rhombohedral RuPt2Au in R-3m by SOGGA -> density of states within about 0.2 eV of the Fermi energy 1.058 states/eV per atom, avg. Fermi velocity v_F 4.149 10⁵ m/s
Ca2AlGeP in P21/m by LDA (remark: doubtful: it includes the strain energy of another functional's geometry) -> E_form -0.8 eV atom⁻¹
monoclinic Y2HfO5 in C2/c, v_Hf (q = 0), 32-atom cell by mTASK (remark: doubtful: the cell, or its vacuum, may be too small for this result) -> total magnetic moment per cell 2 μB, maximum site-projected spin moment 0.729 μB
tetragonal AgIn3As2Se2 in P-4m2, v_Ag (q = 0), 32-atom cell, from the pure elements by r2SCAN -> E_f 0.9 eV
(001) cubic MoPd12 surface in Im-3, 3.7 Å film by PET-OMat-S (machine-learned potential) -> surface energy 1.6 J/m²
orthorhombic MnCr2TaO8 in Cmmm by PBEsol (remark: not the ground state) -> lowest Γ-point phonon frequency excluding acoustic modes (imaginary reported as negative) 96.18 cm-1
monoclinic PdGeSe4 in P2/m, 2D form, 1 layer by r2SCAN+D3(BJ) -> ionization potential (IP) 5.8 eV
orthorhombic CaNb3O6 in Immm by WC -> density of states within about 0.4 eV of the Fermi energy 0.409 states/eV per atom
rhombohedral Ti2NAs in R3m by PBEsol -> density of states within about 0.2 eV of the Fermi energy 0.232 states/eV per atom, avg. Fermi velocity v_F 3.637 10⁵ m/s, polycrystalline shear modulus in the Voigt-Reuss-Hill approximation 125.6 GPa, Young's modulus (Voigt–Reuss–Hill average) 310.0 GPa, elastic stiffness constant C11 326.8 GPa, elastic stiffness constant C12 103.1 GPa
cubic TiIrCoAl in F-43m by r2SCAN+rVV10 -> density of states within about 0.4 eV of the Fermi energy 0.293 states/eV per atom, spin polarization near the Fermi level 96.37 %, maximum site-projected spin moment 1.290 μB
trigonal ordered GeS0.5Se0.5 in P3m1, Sb_Se, 1 in 9 by r2SCAN+rVV10 (remark: doubtful: it includes the strain energy of another functional's geometry) -> substitution energy E_sub 0.9 eV
monoclinic CsAuI4O12 in C2, N_O (site 3 of 6), 4.17% N by PBEsol -> total magnetic moment per cell 1 μB, maximum site-projected spin moment 0.618 μB